Simulation summary

compound  case  functional  remark  ¹⁷O C_Q [MHz]
amorphous In-Ga-Zn-O (In:Ga:Zn = 1:1:2)  O atom (bonded to 2 Ga and 1 Zn; 2.99 Å from the defect) at interstitial H (charge +1; as a hydroxyl; nearest metals Zn at 2.3 Å, Ga at 2.4 Å, Ga at 2.7 Å, Zn at 2.9 Å and Zn at 3.1 Å)  LAK on r2SCAN geometries  such values missed their lab check; a learned potential made the glass; includes a lasting rearrangement of the glass  4.36